Computed values

C12H20N2OSi [P21] / r2SCAN+rVV10 / energy spacing of the two uppermost valence bands: 0.04 eV
CaCO3 (calcium carbonate) [P21, No. 4] / r2SCAN / energy spacing of the two uppermost valence bands: 0.36 eV
Cs2SnIBr3 [I4mm] / r2SCAN+rVV10 / energy spacing of the two uppermost valence bands: 1.96 eV
HoSeF [Pnma, No. 62] / r2SCAN / energy spacing of the two uppermost valence bands: 0.00 eV
Mg3Al14O24 [Cm] / r2SCAN / energy spacing of the two uppermost valence bands: 0.29 eV
C17H17NO2S [P21, No. 4] / r2SCAN+rVV10 / energy spacing of the two uppermost valence bands: 0.00 eV
Y2SnTe4 [C2/m] / r2SCAN+rVV10 / energy spacing of the two uppermost valence bands: 0.54 eV
CsTl4Cl5 [Immm, No. 71] / r2SCAN+rVV10 / energy spacing of the two uppermost valence bands: 0.23 eV
Na4PmTb3Te8 [R-3m, No. 166] / r2SCAN+rVV10 / energy spacing of the two uppermost valence bands: 0.00 eV
Ra2H3Cl [P-3m1] / r2SCAN / energy spacing of the two uppermost valence bands: 2.15 eV
Rb2Li2HfO4 [C2/m] / r2SCAN / energy spacing of the two uppermost valence bands: 0.06 eV
BiSeBr (bismuth selenide bromide) [Pnma, No. 62] / r2SCAN+rVV10 / energy spacing of the two uppermost valence bands: 0.00 eV
BaSrPuO6 [P312, No. 149] / r2SCAN / energy spacing of the two uppermost valence bands: 0.00 eV
KTlSb2O4 [C2, No. 5] / r2SCAN / energy spacing of the two uppermost valence bands: 0.64 eV
LiP (lithium monophosphide) [P21/c, No. 14] / r2SCAN / energy spacing of the two uppermost valence bands: 0.24 eV
FrV2SbO8 [P-3] / r2SCAN / energy spacing of the two uppermost valence bands: 0.00 eV